1. monoclinic Ir8Ge7B (012) (Pm), slab: large: learned potential, on a structure that it relaxed and DFT didn't H2O adsorption energy E_ads by machine-learned force field (MLFF-optimised geometry, not re-optimised with DFT) -0.49 eV, NH3 adsorption energy E_ads by machine-learned force field (MLFF-optimised geometry, not re-optimised with DFT) -1.16 eV, ΔE_ads(H2O) − ΔE_ads(NH3) predicted by a machine-learning force field (MLFF) on a structure relaxed by the MLFF rather than DFT 0.67 eV
2. tetragonal Ni6PdSi (nickel palladium silicide) (P4/mmm), (112) surface plane, slab: large: learned potential, on a structure that it relaxed and DFT didn't H2O adsorption energy E_ads by machine-learned force field (MLFF-optimised geometry, not re-optimised with DFT) -0.46 eV, NH3 adsorption energy E_ads by machine-learned force field (MLFF-optimised geometry, not re-optimised with DFT) -0.99 eV, ΔE_ads(H2O) − ΔE_ads(NH3) predicted by a machine-learning force field (MLFF) on a structure relaxed by the MLFF rather than DFT 0.53 eV